Calculated properties

compound  symmetry  theory  result
Ti2CSb  P63/mmc  r2SCAN meta-GGA  density ρ 6.38 g/cm³; decomposition energy (negative if stable) 1 meV/atom; atomization energy per atom 5.65 eV atom⁻¹; electronic DOS g(EF) 0.64 per eV per atom
MoF₃  Pnma  HSE06 hybrid DFT  computed band gap 4.01 eV
delta′-NbN  -  derived from r2SCAN and from the RPA on formation and cohesion (on PBEsol's orbitals)  ΔEf(RPA) − ΔEf(DFT) 0.12 eV atom⁻¹
Li₇Ni₂Rh₅B₄  C2/m  r2SCAN meta-GGA  E_f -0.34 eV atom⁻¹